Calculated properties

rev-vdW-DF2 run on the reaction RuOF4* → RuF4* + O* on Ru(0001) precovered with 9.8 O per nm², 1.02 nm² cell (remark: this method missed its lab check on clean surfaces' barriers) finished: TS energy vs. gas-phase reactant = -1.46 eV, change in transition-state energy from the clean surface, with both energies relative to the gas = 3.09 eV
rev-vdW-DF2 run on loss of one O atom from adsorbed N2O to the Mo(110) surface, leaving N2* and O*, at a CO precoverage of 10.7 per nm², 1.12 nm² cell (remark: this method missed its lab check on clean surfaces' barriers; the layer rearranges into a higher form than its reference, and a lower one may exist; any barrier to entering the layer is left out) finished: TS energy vs. gas-phase reactant = -1.15 eV